First-principles data

tetragonal sodium palladium hydride Na₂PdH₄ (No. 139) by G₀W₀@r2SCAN => minimum direct gap from r²SCAN-based G₀W₀ 4.34 eV, energy difference between the lowest direct and fundamental quasiparticle gaps (G₀W₀, r²SCAN starting point) 0.00 eV
orthorhombic scandium sesquisulfide (No. 70), start: r²SCAN by G₀W₀@r2SCAN => minimum direct gap from r²SCAN-based G₀W₀ 2.45 eV, energy difference between the lowest direct and fundamental quasiparticle gaps (G₀W₀, r²SCAN starting point) 0.03 eV [experiment: band gap 2.8 eV]